Simulation summary

At the rev-vdW-DF2 level, TaCl5/TaSi2(10-12) (Si-terminated) shows a change in zero-point energy upon adsorption of 0.03 eV, a net adsorbate charge (Bader partitioning of the electron density) of -1.41 e, an adsorption-induced work function change at a coverage of one adsorbate per 1.53 nm² of 0.49 eV and an ω_max of the adsorbate (harmonic) of 316 cm^-1.

At the rev-vdW-DF2 level, BH3/Ru(10-15) shows a change in zero-point energy upon adsorption of -0.03 eV, a net adsorbate charge (Bader partitioning of the electron density) of -0.39 e, an adsorption-induced work function change at a coverage of one adsorbate per 1.35 nm² of -0.02 eV and an ω_max of the adsorbate (harmonic) of 1756 cm^-1.

At the rev-vdW-DF2 level, Al(CH3CH(CH2)CH3)2(N(CH3)2) adsorbed on Al/Sc-terminated Al3Sc(111) shows a change in zero-point energy upon adsorption of -0.02 eV, a net adsorbate charge (Bader partitioning of the electron density) of -0.46 e, an adsorption-induced work function change at a coverage of one adsorbate per 2.03 nm² of -0.27 eV and an ω_max of the adsorbate (harmonic) of 2997 cm^-1.

At the rev-vdW-DF2 level, Al/Co-terminated CoAl(110) with adsorbed CH3NCH2 shows a change in zero-point energy upon adsorption of 0.01 eV, a net adsorbate charge (Bader partitioning of the electron density) of -0.92 e, an adsorption-induced work function change at a coverage of one adsorbate per 0.91 nm² of -0.80 eV and an ω_max of the adsorbate (harmonic) of 3000 cm^-1.

At the rev-vdW-DF2 level, Al(N(CH3)2)2(CH3O) adsorbed on Al-terminated Al3Ta(110) shows a change in zero-point energy upon adsorption of 0.06 eV, an adsorption-induced work function change at a coverage of one adsorbate per 1.4 nm² of -0.98 eV and an ω_max of the adsorbate (harmonic) of 3026 cm^-1.

At the rev-vdW-DF2 level, surface-bound SiCl3I on (10-11)-oriented hexagonal MoSi2 with silicon termination shows a change in zero-point energy upon adsorption of 0.02 eV, a net adsorbate charge (Bader partitioning of the electron density) of -0.01 e, an adsorption-induced work function change at a coverage of one adsorbate per 1.07 nm² of -0.18 eV and an ω_max of the adsorbate (harmonic) of 581 cm^-1.

At the rev-vdW-DF2 level, CO2/Mo(321) shows a change in zero-point energy upon adsorption of -0.02 eV, a net adsorbate charge (Bader partitioning of the electron density) of -1.40 e, an adsorption-induced work function change at a coverage of one adsorbate per 1.11 nm² of 0.17 eV and an ω_max of the adsorbate (harmonic) of 1140 cm^-1.

At the rev-vdW-DF2 level, surface-bound NH3 on silicon-terminated C54-TiSi2(111) shows a change in zero-point energy upon adsorption of 0.11 eV, a net adsorbate charge (Bader partitioning of the electron density) of 0.04 e, an adsorption-induced work function change at a coverage of one adsorbate per 1.36 nm² of -0.55 eV and an ω_max of the adsorbate (harmonic) of 3436 cm^-1.

According to rev-vdW-DF2, CH3NH2* on NiSi(010) (Ni/Si termination, cell with b < a < c) has a change in zero-point energy upon adsorption of 0.08 eV, a net adsorbate charge (Bader partitioning of the electron density) of -0.05 e, an adsorption-induced work function change at a coverage of one adsorbate per 1.16 nm² of -0.89 eV and an ω_max of the adsorbate (harmonic) of 3248 cm^-1.

According to rev-vdW-DF2, ZnCl2/Ni(111) (remark: some starts fell apart, so it may be short-lived) has a change in zero-point energy upon adsorption of 0.01 eV, a net adsorbate charge (Bader partitioning of the electron density) of -0.34 e, an adsorption-induced work function change at a coverage of one adsorbate per 0.85 nm² of 0.01 eV and an ω_max of the adsorbate (harmonic) of 247 cm^-1.

At the rev-vdW-DF2 level, adsorbed WOF4 on Si-terminated tetragonal WSi2(112) shows a change in zero-point energy upon adsorption of 0.01 eV, a net adsorbate charge (Bader partitioning of the electron density) of -0.23 e, an adsorption-induced work function change at a coverage of one adsorbate per 1.24 nm² of 0.76 eV and an ω_max of the adsorbate (harmonic) of 998 cm^-1.

According to rev-vdW-DF2, Al(CH3)2I adsorbed on Cu(111) has a change in zero-point energy upon adsorption of 0 eV, a net adsorbate charge (Bader partitioning of the electron density) of 0.18 e, an adsorption-induced work function change at a coverage of one adsorbate per 0.9 nm² of -0.25 eV and an ω_max of the adsorbate (harmonic) of 3005 cm^-1.

At the rev-vdW-DF2 level, RhCl(CO)2 adsorbed on Rh(211) (remark: some starts fell apart, so it may be short-lived) shows a change in zero-point energy upon adsorption of -0.04 eV, a net adsorbate charge (Bader partitioning of the electron density) of -0.57 e, an adsorption-induced work function change at a coverage of one adsorbate per 1.07 nm² of 0.53 eV and an ω_max of the adsorbate (harmonic) of 1831 cm^-1.

At the rev-vdW-DF2 level, CpH adsorbed on Si-terminated TiSi(210) (axes b < c < a) shows a change in zero-point energy upon adsorption of 0.02 eV, a net adsorbate charge (Bader partitioning of the electron density) of -1.01 e, an adsorption-induced work function change at a coverage of one adsorbate per 0.97 nm² of -0.62 eV and an ω_max of the adsorbate (harmonic) of 3117 cm^-1.

According to rev-vdW-DF2, chd adsorbed on Al-terminated γ-TiAl(110) (chd: 1,3-cyclohexadiene) has a change in zero-point energy upon adsorption of 0 eV, a net adsorbate charge (Bader partitioning of the electron density) of -0.22 e, an adsorption-induced work function change at a coverage of one adsorbate per 1.37 nm² of -0.52 eV and an ω_max of the adsorbate (harmonic) of 3089 cm^-1.

According to rev-vdW-DF2, CH3NCH2/NiSi2(111) (Si-terminated) has a change in zero-point energy upon adsorption of 0.05 eV, a net adsorbate charge (Bader partitioning of the electron density) of -1.24 e, an adsorption-induced work function change at a coverage of one adsorbate per 1.15 nm² of -0.40 eV and an ω_max of the adsorbate (harmonic) of 2988 cm^-1.